GGA-PBEsol run on ordered In0.4Al0.6As (R3m, no. 160) finished: second-order elastic constant C13 = 35.73 GPa, second-order elastic constant C33 = 124.8 GPa, second-order elastic constant C44 = 29.21 GPa, isotropic Poisson ratio (VRH) = 0.280, calculated Vickers hardness (empirical relation) = 5.037 GPa, longitudinal sound speed in the polycrystalline material = 4.894 km/s